Calculations on a tin–titanium defect pair (Sn_Hf–Ti_Hf) in m-HfO2 with HSE06 hybrid DFT yield a complex binding energy (positive means attraction) for Fermi level at the host's own trapped hole's level of 0.03 eV, a complex binding energy (positive means attraction) for Fermi energy at mid-gap of 0.04 eV, a complex binding energy (positive means attraction) for Fermi energy at the conduction band edge of -0.53 eV and a complex binding energy (positive means attraction) for neutral pair from neutral constituents of 0.04 eV.